compound & case & method & remark & result \\
\hline
the reaction Al(Me-amd)* → Al* + Me-amd* on Al/Ni-terminated NiAl(110) & Me-amd: N,N'-dimethylacetamidinate & rev-vdW-DF2 & this method puts whole depositions too far uphill & reaction energy with each species adsorbed separately 1.05 eV \\
reaction TiCpNCl2* → TiCpNCl* + Cl* on N/Ti-terminated TiN(100) & - & RPBE//rev-vdW-DF2 & this method puts whole depositions too far uphill & reaction energy with each species adsorbed separately 0.15 eV \\
*HCO → *CH + *O over Ir(111) & - & r2SCAN+rVV10//rev-vdW-DF2 & not checked against measurements & reaction energy with each species adsorbed separately -0.35 eV \\
AlN(0001) with three NH$_2$ and one NH$_3$ per four surface Al atoms & reaction BuPO3H2 → PC4H10O3* + H* (BuPO3H2 = butylphosphonic acid), 1.00 nm² supercell & rev-vdW-DF2//r2SCAN+rVV10 & not checked against measurements; the polar slab has an unscreened field & E(adsorbed products) − E(separated reactants) -1.43 eV \\